ordered Ta₀.₅Nb₀.₅Co₃ (P6̄m2, no. 187), -2.4% biaxial strain in the (0001) plane by GGA-PBE -> density of states within about 0.2 eV of the Fermi energy 0.924 states/eV per atom